DFT results

| Crystal | Case | Functional | Remark | a_iso(⁷³Ge) [MHz] | b(⁷³Ge) (hyperfine tensor with A∥ = a + 2b) [MHz] |
|---|---|---|---|---|---|
| tetragonal germanium dioxide | Cr on the Ge site, charge +1, spin 1/2, about D2h symmetry, nucleus: Ge with 6 O at 1.86 to 1.90 Å, 2.89 Å from the atom with the most spin, mean of 2 alike | DFT-HSE06 | the isotropic part lacks core polarization | -22.6 | -0.76 |